First-principles data

Calculations on the point defect O(P) in chalcopyrite CdGeP2 (I-42d, No. 122) (in the growth regime where the defect forms most readily) with r2SCAN with HSE06 band edges yield a defect formation energy at mid-gap of 2.01 eV.
With r2SCAN with HSE06 band edges, we obtain for Rb vacancy in Rb2Cd(SeO3)2 (R-3m) (in the growth that favours it most) (remark: further charges may be stable) a defect formation energy at mid-gap of -0.38 eV.
Calculations on the point defect V(O) in ZrOTe (P4/nmm, No. 129) (in the growth regime where the defect forms most readily) with r2SCAN+rVV10 with HSE06 band edges (remark: further charges may be stable) yield a defect formation energy at mid-gap of 0.26 eV.
Calculations on the point defect V(H) in C9H8O4S (P-1, No. 2) (2i site, fractional coordinates 0.37, 0.62, 0.95, in equilibrium with the competing phases the host would decompose into) with r2SCAN+rVV10 with HSE06 band edges (remark: further charges may be stable) yield a defect formation energy at mid-gap of 0.93 eV.